Calculated properties

r2SCAN+rVV10 with HSE06 band edges run on Na3DyCl6 (P21/c), Hf on Dy's site (remark: further charges may be stable) finished: no-phonon line energy for hole trapping by the defect in charge state 0 = 4.89 eV, relaxation energy for hole capture in charge state 0 = 0.87 eV, average phonon energy for hole capture in charge state 0 = 32 meV, lower-bound Huang-Rhys factor for capture of a hole by the defect with charge 0 = 27.1, classical barrier height Eb for nonradiative h⁺ capture at q = 0 = 4.64 eV, vertical emission energy for radiative hole capture by the 0 state = 4.02 eV
r2SCAN+rVV10 with HSE06 band edges run on P₂S₇ (No. 14), Cl dopant on a S site (Cl_S), site multiplicity 4, Wyckoff letter e, coordinates 0.45 0.1 0.62 finished: no-phonon line energy for hole trapping by the defect in charge state 0 = 1.64 eV, relaxation energy for hole capture in charge state 0 = 1.19 eV, average phonon energy for hole capture in charge state 0 = 21 meV, lower-bound Huang-Rhys factor for capture of a hole by the defect with charge 0 = 56.9, classical barrier height Eb for nonradiative h⁺ capture at q = 0 = 0.04 eV
r2SCAN with HSE06 band edges run on Cd₄OS₃ (No. 31), O monovacancy (V_O) (remark: further charges may be stable) finished: no-phonon line energy for hole trapping by the defect in charge state +1 = 1.31 eV, relaxation energy for hole capture in charge state +1 = 1.17 eV, average phonon energy for hole capture in charge state +1 = 10 meV, lower-bound Huang-Rhys factor for capture of a hole by the defect with charge +1 = 113.2, classical barrier height Eb for nonradiative h⁺ capture at q = +1 = 0.00 eV
DD-RSH-CAM run on wurtzite ZnO (P63mc), Li on Zn's site (remark: further charges may be stable) finished: zero-phonon transition energy for electron capture by the q = 0 defect = 2.50 eV, Franck–Condon shift for electron capture at charge 0 = 1.34 eV, average phonon energy for electron capture in charge state 0 = 44 meV, Huang–Rhys factor (lower bound) for electron capture in the 0 charge state = 30.6, configuration-coordinate crossing-point barrier for electron capture by the 0 charge state = 0.25 eV, emission peak energy for radiative electron capture in charge state 0 = 1.16 eV
r2SCAN with HSE06 band edges run on Cu₂MgSiTeSe₃ (No. 8), Se monovacancy (V_Se), site at 0.89 0 0.74, multiplicity 2, Wyckoff letter a (remark: further charges may be stable) finished: zero-phonon transition energy for electron capture by the q = +2 defect = 1.07 eV, Franck–Condon shift for electron capture at charge +2 = 0.18 eV, average phonon energy for electron capture in charge state +2 = 28 meV, Huang–Rhys factor (lower bound) for electron capture in the +2 charge state = 6.2, configuration-coordinate crossing-point barrier for electron capture by the +2 charge state = 1.15 eV, emission peak energy for radiative electron capture in charge state +2 = 0.90 eV
r2SCAN with HSE06 band edges run on β-AlF₃, Be dopant on an Al site (Be_Al), site at 0 0 0, multiplicity 4, Wyckoff letter a (remark: further charges may be stable) finished: zero-phonon transition energy for electron capture by the q = 0 defect = 6.45 eV, Franck–Condon shift for electron capture at charge 0 = 2.19 eV, average phonon energy for electron capture in charge state 0 = 64 meV, Huang–Rhys factor (lower bound) for electron capture in the 0 charge state = 34.4, configuration-coordinate crossing-point barrier for electron capture by the 0 charge state = 2.07 eV, emission peak energy for radiative electron capture in charge state 0 = 4.26 eV
r2SCAN with HSE06 band edges run on Si2ON2 (Cmc21), Co on Si's site finished: no-phonon line energy for hole trapping by the defect in charge state -2 = 3.91 eV, relaxation energy for hole capture in charge state -2 = 0.66 eV, average phonon energy for hole capture in charge state -2 = 106 meV, lower-bound Huang-Rhys factor for capture of a hole by the defect with charge -2 = 6.3, classical barrier height Eb for nonradiative h⁺ capture at q = -2 = 3.95 eV, vertical emission energy for radiative hole capture by the -2 state = 3.24 eV
r2SCAN+rVV10 with HSE06 band edges run on CsTmZnSe₃ (No. 63), Se monovacancy (V_Se), 8f lattice site located at 0, 0.38, 0.56 (remark: further charges may be stable) finished: zero-phonon transition energy for electron capture by the q = +1 defect = 1.88 eV, Franck–Condon shift for electron capture at charge +1 = 0.83 eV, average phonon energy for electron capture in charge state +1 = 16 meV, Huang–Rhys factor (lower bound) for electron capture in the +1 charge state = 51.9, configuration-coordinate crossing-point barrier for electron capture by the +1 charge state = 0.33 eV, emission peak energy for radiative electron capture in charge state +1 = 1.04 eV